compound & symmetry & system & functional & remark & result \\
\hline
rhombohedral NaInSe$_{2}$ & R$\bar{3}$m & - & GW (G0W0@PBE) & - & calculated band gap 1.9 eV \\
CdSiN2 & P-6m2 & on the lattice of ZnSiN2 & r²SCAN+D3(BJ) & - & mean distance to the nearest neighbour 1.802 Å; mean distance from the Cd site to its 3 nearest neighbours 1.802 Å \\
Y2BiO2 & I4/mmm & - & rMS-RPBEl & - & energy of formation -2.7 eV/atom \\
hexagonal La$_{3}$PtGa$_{5}$ & P$\bar{6}$2m & - & MVS & - & density of states within about 0.2 eV of the Fermi level 0.373 states/eV per atom \\
monoclinic TiSnPtTe$_{6}$ & Cm & - & DFT-LDA & - & density of states within about 0.2 eV of the Fermi level 0.379 states/eV per atom \\
TaNb2Mn3 & P4/mmm & - & DFT (PBEsol) & - & volume 14 Å³/atom \\
monoclinic HfZrSeO$_{5}$ & Pm & - & optPBE-vdW & - & mean electron mass 0.55 m_e \\
cubic PuTl$_{3}$ & Pm$\bar{3}$m & (111) in-plane biaxial strain of +4.5% & CHGNet 0.3.0 (machine-learned potential) & - & volume 29 Å³/atom \\
tetragonal Y$_{2}$AsBi & P4/mmm & - & DFT-LDA & - & volume 26 Å³/atom \\
rhombohedral Mg$_{2}$Zn$_{2}$SSe$_{3}$ & R3m & - & PET-OMAD-S (machine-learned potential) & - & volume 23 Å³/atom \\
hexagonal NaInAsH & P6$_{3}$mc & - & MACE-MPA-0 (machine-learned potential) & - & elastic constant C44 11.50 GPa; Poisson's ratio (Hill average) 0.255; longitudinal speed of sound in a polycrystal 3.283 km/s; transverse speed of sound in a polycrystal 1.884 km/s; elastic Debye temperature 222.3 K \\
Mg2Sc6O & Fm-3m & -3.6% biaxial strain in the (001) plane & hybrid DFT (HSE06) & - & volume 20 Å³/atom \\
MnC2N2S2 & C2/m & spins up-up-down & rev-vdW-DF2 & - & net moment 0.2 μB/atom \\
cubic YPb$_{3}$ & Pm$\bar{3}$m & - & DFT (PBEsol) & doubtful & density of states within about 0.2 eV of the Fermi level 0.529 states/eV per atom; mean Fermi velocity 6.007 10⁵ m/s \\
tetragonal Sc$_{2}$Ti$_{2}$BiSb & I4mm & - & DFT-LDA & - & density of states within about 0.2 eV of the Fermi level 1.200 states/eV per atom \\
PtAl5 & P-3m1 & - & DFT (PBEsol) & - & lattice constant a 2.885 Å; lattice constant c 13.13 Å; density 5.793 g/cm³; mean distance to the nearest neighbour 2.713 Å \\